compound; case; functional; remark; computed supercell band gap at Γ in the product state [eV]
amorphous-phase Y₂O₃; reaction Y-O + HCl → Y-Cl + H-O of one molecule with one Y-O bond, one 2.27 Å Y–O bond selected for low product energy, attacked Y with 7 O neighbours, leaving O with 4 Y neighbours at 93°, 123° and 133° to the bond; PBE0-D3(BJ) on r²SCAN+rVV10 geometries; "a learned potential made the glass; the molecule falls apart with no barrier; the attacked bond doesn't fully break"; 5.78